Computed values

initially clean Mo(211) after adsorption of 1.0 Br atoms per nm², 0.97 nm² slab cell / r2SCAN+rVV10 (remark: from a provisional projection; r2SCAN+rVV10's magnetism here may be an artefact) / avg. ICOHP (Mo–Mo back bonds, intact), before modification, surface Mo binding 1 added Br: -2.58 eV / avg. ICOHP (Mo–Mo back bonds, intact), after modification, surface Mo bound to 1 added Br: -2.39 eV